Computed values

Experiment gives unstrained Fe3Ge (cubic, Pm-3m) a saturation moment per atom of 1.65 μB. the iron germanide Fe3Ge in Pm-3m, cubic (under biaxial strain of +3% in the (001) plane, other dimensions fixed) was studied in DFT-r2SCAN, where its magnetic moment equals 1.99 μ_B/atom.
Within PBEsol+SOC, C12H24MnN6O2S4 in P21/c, monoclinic is found to have a magnetic moment of 0.10 μ_B/atom.
Within DFT-HSE06, Ti2Cu3 intermetallic in P4/nmm, tetragonal is found to have a magnetic moment of 0.10 μ_B/atom.
rutile VO2 (applied [110]–[001] shear of +1.2%) was studied in MS-PBEl, where its magnetic moment equals 0.33 μ_B/atom.
FrRbMnF5 in Pmmm was studied in AK13, where its magnetic moment equals 0.00 μ_B/atom.
MnNa2SiSe4 in P-4, tetragonal was studied in PBEsol+SOC, where its magnetic moment equals 0.00 μ_B/atom.
Within DFT-r2SCAN, the iron phosphide FeP in I4/mmm, tetragonal is found to have a magnetic moment of 0.00 μ_B/atom.
VMo2Se2Te4 in P3m1, trigonal ((0001) biaxial strain, ε = +2%) was studied in r2SCAN+SOC, where its magnetic moment equals 0.13 μ_B/atom.
the titanium vanadium oxide TiVO4 in I41md, tetragonal (+1% [100] uniaxial strain) was studied in DFT-HSE06, where its magnetic moment equals 0.17 μ_B/atom.
TaZr3Co4 intermetallic in Pmmm, orthorhombic was studied in BEEF-vdW, where its magnetic moment equals 0.11 μ_B/atom.
In the lab, LaFeO3 (orthorhombic perovskite, Pnma) shows a saturation moment per atom of 0.0088 μB (single crystal, in a saturating field, weak ferromagnetic moment of canted antiferromagnet). the lanthanum iron oxide LaFeO3 in R-3c, rhombohedral (90° spiral magnetic order) was studied in DFT-r2SCAN, where its magnetic moment equals 0.00 μ_B/atom.
the scandium chromium nitride Sc3CrN in Pm-3m, cubic was studied in MN15-L (remark: not the ground state), where its magnetic moment equals 1.22 μ_B/atom.